DFT results

Task: estimate the r2SCAN meta-GGA result for monoclinic BaI2·2H2O (space group No. 15).
Answer: root-mean-square displacement of barium atoms along a at 298 K 0.155 Å, rms displacement u_rms of Ba along [010] at T = 298 K 0.139 Å, rms displacement of Ba along c at 298 K 0.129 Å, root-mean-square displacement of oxygen atoms along a at 298 K 0.154 Å, rms displacement u_rms of O along [010] at T = 298 K 0.150 Å and rms displacement of O along c at 298 K 0.159 Å

Q: What does r2SCAN meta-GGA give for orthorhombic MnMg3N4 (space group No. 31)?
A: The root-mean-square displacement of nitrogen atoms along a at 298 K is 0.078 Å, the rms displacement u_rms of N along [010] at T = 298 K is 0.077 Å and the rms displacement of N along c at 298 K is 0.083 Å.

Q: What does r2SCAN meta-GGA give for trigonal Mo2C (space group No. 164)?
A: The rms displacement of Mo along c at 298 K is 0.051 Å, the root mean square atomic displacement (Mo, ⊥ c, 298 K) is 0.053 Å, the rms displacement of C along c at 298 K is 0.067 Å and the root mean square atomic displacement (C, ⊥ c, 298 K) is 0.059 Å.

Q: What does r2SCAN meta-GGA give for CuAl2-type In2Ag?
A: The rms displacement of Ag along c at 298 K is 0.106 Å, the root mean square atomic displacement (Ag, ⊥ c, 298 K) is 0.148 Å, the rms displacement of In along c at 298 K is 0.157 Å and the root mean square atomic displacement (In, ⊥ c, 298 K) is 0.145 Å.

Task: estimate the r2SCAN meta-GGA result for tetragonal VLaO4 (space group No. 125).
Answer: rms displacement of La along c at 298 K 0.076 Å, root mean square atomic displacement (La, ⊥ c, 298 K) 0.070 Å, rms displacement of V along c at 298 K 0.060 Å, root mean square atomic displacement (V, ⊥ c, 298 K) 0.077 Å, rms displacement of O along c at 298 K 0.090 Å and root mean square atomic displacement (O, ⊥ c, 298 K) 0.092 Å

Task: estimate the r2SCAN meta-GGA result for orthorhombic MgY2BaO5 (space group No. 71).
Answer: root-mean-square displacement of magnesium atoms along a at 298 K 0.053 Å, rms displacement u_rms of Mg along [010] at T = 298 K 0.097 Å, rms displacement of Mg along c at 298 K 0.077 Å, root-mean-square displacement of oxygen atoms along a at 298 K 0.085 Å, rms displacement u_rms of O along [010] at T = 298 K 0.088 Å and rms displacement of O along c at 298 K 0.082 Å

Q: What does r²SCAN+rVV10 give for orthorhombic MgSrBaP2 (space group No. 36)?
A: The root-mean-square displacement of magnesium atoms along a at 298 K is 0.090 Å, the rms displacement u_rms of Mg along [010] at T = 298 K is 0.099 Å, the rms displacement of Mg along c at 298 K is 0.112 Å, the root-mean-square displacement of phosphorus atoms along a at 298 K is 0.087 Å, the rms displacement u_rms of P along [010] at T = 298 K is 0.096 Å and the rms displacement of P along c at 298 K is 0.104 Å.

Task: estimate the r2SCAN meta-GGA result for delafossite ScAgO2 (space group No. 166).
Answer: rms displacement of Ag along c at 298 K 0.071 Å, root mean square atomic displacement (Ag, ⊥ c, 298 K) 0.126 Å, rms displacement of Sc along c at 298 K 0.090 Å, root mean square atomic displacement (Sc, ⊥ c, 298 K) 0.066 Å, rms displacement of O along c at 298 K 0.076 Å and root mean square atomic displacement (O, ⊥ c, 298 K) 0.080 Å

Task: estimate the r2SCAN meta-GGA result for trigonal Ir2CaBa3O9 (space group No. 164).
Answer: rms displacement of Ba along c at 298 K 0.083 Å, root mean square atomic displacement (Ba, ⊥ c, 298 K) 0.081 Å, rms displacement of Ca along c at 298 K 0.064 Å, root mean square atomic displacement (Ca, ⊥ c, 298 K) 0.065 Å, rms displacement of Ir along c at 298 K 0.051 Å and root mean square atomic displacement (Ir, ⊥ c, 298 K) 0.052 Å

Task: estimate the r2SCAN meta-GGA result for orthorhombic Zr2S (space group No. 58).
Answer: root-mean-square displacement of zirconium atoms along a at 298 K 0.065 Å, rms displacement u_rms of Zr along [010] at T = 298 K 0.066 Å, rms displacement of Zr along c at 298 K 0.065 Å, root-mean-square displacement of sulfur atoms along a at 298 K 0.070 Å, rms displacement u_rms of S along [010] at T = 298 K 0.074 Å and rms displacement of S along c at 298 K 0.068 Å

Q: What does r²SCAN+U give for triclinic SrCo2P2O8 (space group No. 2)?
A: The root-mean-square displacement of strontium atoms along a at 298 K is 0.096 Å, the rms displacement u_rms of Sr along [010] at T = 298 K is 0.093 Å, the rms displacement of Sr along c at 298 K is 0.085 Å, the root-mean-square displacement of cobalt atoms along a at 298 K is 0.095 Å, the rms displacement u_rms of Co along [010] at T = 298 K is 0.091 Å and the rms displacement of Co along c at 298 K is 0.093 Å.

Q: What does r²SCAN+rVV10 give for Ra2MgCl6 (space group P21/c)?
A: The root-mean-square displacement of radium atoms along a at 298 K is 0.143 Å, the rms displacement u_rms of Ra along [010] at T = 298 K is 0.149 Å, the rms displacement of Ra along c at 298 K is 0.134 Å, the root-mean-square displacement of magnesium atoms along a at 298 K is 0.120 Å, the rms displacement u_rms of Mg along [010] at T = 298 K is 0.121 Å and the rms displacement of Mg along c at 298 K is 0.119 Å.

Q: What does r²SCAN+U give for triclinic TiFe3O6 (space group No. 1)?
A: The root-mean-square displacement of iron atoms along a at 298 K is 0.067 Å, the rms displacement u_rms of Fe along [010] at T = 298 K is 0.069 Å, the rms displacement of Fe along c at 298 K is 0.072 Å, the root-mean-square displacement of titanium atoms along a at 298 K is 0.064 Å, the rms displacement u_rms of Ti along [010] at T = 298 K is 0.066 Å and the rms displacement of Ti along c at 298 K is 0.066 Å.

Task: estimate the r2SCAN meta-GGA result for orthorhombic CrInZnSe4 (space group No. 74).
Answer: root-mean-square displacement of zinc atoms along a at 298 K 0.103 Å, rms displacement u_rms of Zn along [010] at T = 298 K 0.113 Å, rms displacement of Zn along c at 298 K 0.105 Å, root-mean-square displacement of indium atoms along a at 298 K 0.113 Å, rms displacement u_rms of In along [010] at T = 298 K 0.099 Å and rms displacement of In along c at 298 K 0.110 Å

Q: What does r2SCAN meta-GGA give for orthorhombic BeCd2O3 (space group No. 36)?
A: The root-mean-square displacement of cadmium atoms along a at 298 K is 0.093 Å, the rms displacement u_rms of Cd along [010] at T = 298 K is 0.095 Å, the rms displacement of Cd along c at 298 K is 0.103 Å, the root-mean-square displacement of beryllium atoms along a at 298 K is 0.088 Å, the rms displacement u_rms of Be along [010] at T = 298 K is 0.080 Å and the rms displacement of Be along c at 298 K is 0.079 Å.

Task: estimate the r2SCAN meta-GGA result for monoclinic NaAuS2O8 (space group No. 14).
Answer: root-mean-square displacement of sulfur atoms along a at 298 K 0.104 Å, rms displacement u_rms of S along [010] at T = 298 K 0.131 Å, rms displacement of S along c at 298 K 0.127 Å, root-mean-square displacement of oxygen atoms along a at 298 K 0.135 Å, rms displacement u_rms of O along [010] at T = 298 K 0.153 Å and rms displacement of O along c at 298 K 0.153 Å